DFT results

[revPBE0] SnSiBi2Te6 (P31m) (remark: doubtful: it includes the strain energy of another functional's geometry): energy relative to the composition-weighted average of SnBiTe₃ and SiBiTe₃ in their P3̄1m forms = 7.351 meV per atom